crystal	system	functional	remark	core-level F 1s binding-energy shift (relative to F bonded to Si in gaseous SiF4) [eV]
pristine (0001) facet of α-phase Al2O3	F atom (bonded to Si, and to Al of the surface; F-Si 1.89 Å, F-surface Al 1.76 Å) of intact adsorbed SiF4, coverage 0.73 per nm²	PBEsol ΔSCF on r²SCAN+rVV10 geometries	not checked against measurements; partly dissociated, with a bond stretched by over 18%; a bond of the surface opens	-2.43